First-principles data

| Crystal | Method | Remark | Formation energy when neutral (Mo-rich, with Zn from hcp Zn) [eV] | Formation energy when neutral (S-rich, with Zn from hcp Zn) [eV] |
|---|---|---|---|---|
| Zn_S defect in a free-standing 2H-MoS$_{2}$ monolayer | rev-vdW-DF2 | a lower bound, as the guest's own compounds aren't counted; not checked against measurements | 2.09 | 3.43 |